First-principles data

hydroxylated β-Ga2O3(010), with 5.8 terminal OH and 5.8 bridging OH per nm², reaction O-H* + GaMe2Cl → O-GaMeCl* + CH4 (first ligand exchange), 1.37 nm² cell by transition-state theory on rev-vdW-DF2//r2SCAN+rVV10 (remark: r2SCAN+rVV10 missed its lab check on barriers; a lower path may exist) -> log10 of the rate of crossing the barrier in s⁻¹ (from the gas at 1 Torr, per free site, 200 °C) 0.2, log10 of the rate of crossing the barrier in s⁻¹ (from the gas at 1 Torr, per free site, 300 °C) 0.0, log10 of the rate of crossing the barrier in s⁻¹ (from the gas at 1 Torr, per free site, 400 °C) -0.1, log10 of the rate constant of crossing the barrier in s⁻¹ (from the adsorbed state, 100 °C) -3.0, log10 of the rate constant of crossing the barrier in s⁻¹ (from the adsorbed state, 200 °C) 0.3, log10 of the rate constant of crossing the barrier in s⁻¹ (from the adsorbed state, 300 °C) 2.4
gaseous SiPh(OMe)3, name: trimethoxy(phenyl)silane by G0W0@ωB97X-D3(BJ)//ωB97X-D3(BJ) -> binding energy of occupied level 19 (counted from the highest, with levels of like energy grouped) 19.5 eV
amorphous multicomponent oxide with In, Ga and Zn cations in a mole ratio of 2:3:1, In atom (bonded to 6 O; 3.59 Å from the defect) at an O vacancy (charge +2; the missing O was bonded to 2 In and 2 Ga; nearest metals Ga at 2.4 Å, In at 2.5 Å, Ga at 2.6 Å, In at 2.9 Å and In at 3.6 Å) by HSE06 on r2SCAN geometries (remark: such values missed their lab check, which had only other elements; a learned potential made the glass; the sign means little, as η is near 1) -> quadrupole coupling C_Q of ¹¹⁵In -205 MHz
zinc-blende GaAs (F-43m), arsenic vacancy complexed with gallium-site beryllium, lowest formation energy configuration for each q by HSE06 -> lowest principal value of the elastic dipole (positive if it expands the crystal) (charge +2, Fermi level at the valence band top) 4.6 eV, middle principal value of the elastic dipole (positive if it expands the crystal) (charge +2, Fermi level at the valence band top) 4.6 eV, highest principal value of the elastic dipole (positive if it expands the crystal) (charge +2, Fermi level at the valence band top) 5.8 eV
aqueous conversion of [Pb(CH2N5)2(H2O)3] (roughly square pyramidal, singlet, ligand bound by 2 ring N) to [Pb(CH2N5)(CH3N5)(OH)] (trigonal pyramidal, singlet, ligand bound by 2 ring N, protonated at ring N), balanced by liquid water; ligand, in any protonation state: 5-aminotetrazolate by ωB97M-V/SMD//B3LYP-D4 with no outer waters (remark: not checked against measurements) -> standard Gibbs energy change at 25 °C -4.2 kJ/mol
amorphous In-Ga oxide (In:Ga = 3:1), O atom (bonded to 1 In and 2 Ga at 1.84 to 2.15 Å), defect-free, quenched sample 6 by LAK on r2SCAN geometries (remark: such values missed their lab check; a learned potential made the glass) -> quadrupole coupling C_Q of ¹⁷O 3.99 MHz
HCOOH* dissociation to COOH* + H* on (CH<sub>3</sub>)<sub>3</sub>CN/Mo(110) with 1.7 (CH<sub>3</sub>)<sub>3</sub>CN species/nm², surface cell area 1.75 nm² by r2SCAN+rVV10//rev-vdW-DF2 (remark: the same calculation in rev-vdW-DF2 missed its lab check on clean surfaces' barriers; the clean surface's cell may differ in width) -> energy of the transition state less that on the clean surface, both relative to the gas -0.11 eV
saddle point for the gas-phase InHF<sub>2</sub> + H<sub>2</sub> → InH<sub>2</sub>F + HF protonolysis reaction, on the singlet potential energy surface by ωB97X-D3(BJ) -> magnitude of the imaginary frequency 1077 cm-1, In-H distance (additional bond between the two reactants) 2.02 Å, In-H Mayer bond order (additional bond between the two reactants) 0.16, total Hirshfeld charge on the first reactant's atoms -0.01 e
amorphous In-Zn mixed oxide with a molar In-to-Zn ratio of 1:3, Zn atom (bonded to 4 O; 3.95 Å from the defect) at an O vacancy holding two H (charge 0; as two H on metals; the missing O was bonded to 3 In and 1 Zn; nearest metals In at 1.7 Å, Zn at 2.3 Å, In at 2.4 Å, In at 2.7 Å and In at 3.6 Å) by r2SCAN (remark: not checked against measurements; a learned potential made the glass; with the core hole its sign may differ) -> initial-state Zn 1s binding-energy shift (relative to its element's mean in the defect-free film) -0.04 eV, initial-state Zn 1s binding-energy shift (relative to the same atom without the defect) -0.03 eV
(101) face of alpha-cristobalite (SiO<sub>2</sub>) bearing 4.9 fluorine atoms per square nanometer, surface Si atom (bonded to 3 O, and to C of the adsorbate; 1.4 Å below the adsorbate-free surface's top heavy atom) beside reacted CF2 (turned into CF3 (with F from the slab, on Si)), θ = 0.61 nm⁻² by PBEsol ΔSCF on r2SCAN+rVV10 geometries (remark: its lab check passed, but had no case like this; other products may be lower) -> core-level Si 2p3/2 binding energy (from the vacuum level of the adsorbate-free surface, calibrated to one measured line) 109.14 eV, core-level Si 2p3/2 binding-energy shift (relative to the substrate's own line) -0.36 eV
wurtzite ZnO (P63mc), Sc on Zn's site next to a vacancy of Zn, in the lowest form on its migration path by PBEsol (remark: a rival form or path lies close; not checked against measurements) -> lowest principal value of the elastic dipole (positive if it expands the crystal) (charge -1, Fermi level at the valence band top) -2.9 eV, middle principal value of the elastic dipole (positive if it expands the crystal) (charge -1, Fermi level at the valence band top) 2.6 eV, highest principal value of the elastic dipole (positive if it expands the crystal) (charge -1, Fermi level at the valence band top) 3.2 eV
reactant complex of the gas-phase oxidative addition Mo(EtCp)2 + CH3CH2I → Mo(C2H5)(EtCp)2I, spin multiplicity 3 by ωB97X-D3(BJ) -> entropy at 298 K and 1 bar relative to the separated reactants -153.3 J/(mol K), total Hirshfeld charge on the first reactant's atoms -0.03 e, net spin population on the first reactant's atoms 1.98